PbS2Tl2 (R-3m, rhombohedral) was studied in r2SCAN, where its magnetic moment per atom equals 0.00 μB per atom.
CsHNb2O5 (I41md, tetragonal) was studied in r2SCAN, where its magnetic moment per atom equals 0.00 μB per atom.
AlPd6Se2 (I4mm, tetragonal) was studied in r2SCAN, where its magnetic moment per atom equals 0.00 μB per atom.
Within PBE, Ag2CaSi2 (I4/mmm, tetragonal) is found to have a magnetic moment per atom of 0.00 μB per atom.
CsCoTi2O6 (P-31m) was studied in r2SCAN+rVV10, where its magnetic moment per atom equals 0.00 μB per atom.
PbS2Zr (P63/mmc, hexagonal) was studied in PBEsol, where its magnetic moment per atom equals 0.00 μB per atom.
Within r2SCAN+D3, HLu2O2Sb (Fmm2, orthorhombic) is found to have a magnetic moment per atom of 0.00 μB per atom.
H6LiRhSr2 (Fm-3m, cubic) was studied in PBEsol, where its magnetic moment per atom equals 0.00 μB per atom.
Within r2SCAN+rVV10, NaSbSe2 (Cc, monoclinic) is found to have a magnetic moment per atom of 0.00 μB per atom.
Within r2SCAN, STh2 (R-3m, rhombohedral) is found to have a magnetic moment per atom of 0.00 μB per atom.
Within r2SCAN+rVV10, ZrTaO3(BO3) (R3) is found to have a magnetic moment per atom of 0.00 μB per atom.
Within r2SCAN+D4, GeI2La2 (P-3m1, trigonal) is found to have a magnetic moment per atom of 0.00 μB per atom.
Within r2SCAN+rVV10, Al2BaSe4 (P4/nbm, tetragonal) is found to have a magnetic moment per atom of 0.00 μB per atom.
Ga3Pt5 (Cmmm, orthorhombic) was studied in r2SCAN, where its magnetic moment per atom equals 0.00 μB per atom.
Within r2SCAN+rVV10, Bi2Br2Ca (R-3m, rhombohedral) is found to have a magnetic moment per atom of 0.00 μB per atom.
Within r2SCAN, Li2CaNiH4 (I-42m) is found to have a magnetic moment per atom of 0.00 μB per atom.
Within r2SCAN+rVV10, Cl2H2LuSc (R3m, rhombohedral) is found to have a magnetic moment per atom of 0.00 μB per atom.
Within HSE06, rock-salt KCl (Fm-3m) is found to have a magnetic moment per atom of 0.00 μB per atom.
Within r2SCAN, CsGaO2 (Pbca) is found to have a magnetic moment per atom of 0.00 μB per atom.
Within r2SCAN, Be2CuSc (R-3m, rhombohedral) is found to have a magnetic moment per atom of 0.00 μB per atom.
C2CdN2Se2 (C2/m, monoclinic) was studied in r2SCAN, where its magnetic moment per atom equals 0.00 μB per atom.
AsORh (Pca21, orthorhombic) was studied in PBE, where its magnetic moment per atom equals 0.00 μB per atom.
BaMg2Sb2 (P-3m1) was studied in r2SCAN+rVV10, where its magnetic moment per atom equals 0.00 μB per atom.
KLi2S4Sb (I-42m, tetragonal) was studied in r2SCAN, where its magnetic moment per atom equals 0.00 μB per atom.